First-principles data

- K4MgTi3S8 [R-3m, no. 166]: r2SCAN ΔHf -1.57 eV atom⁻¹
- TlBa2Hf2TaO9 [P-3m1]: r2SCAN ΔHf -3.26 eV atom⁻¹